Si dangling bond with two Ge back bonds and one Si back bond near the interface between a HfO2/SiO2 stack and Si0.75Ge0.25(001) strained to the Si lattice constant, in Si0.75Ge0.25, 0.6 Å from interface 4 (lower (001) face of Si0.75Ge0.25, against SiO2) | DFT-HSE06 (remark: one site in one model; one charge is only metastable; this method failed its lab check on Si and SiC) | vertical transition level relative to the valence band maximum of Si0.75Ge0.25, q = +1 → 0 0.07 eV | reorganization energy in the final charge state, q = +1 → 0 0.38 eV | ΔQ between the relaxed geometries of charge states +1 and 0 3.5 amu^½ Å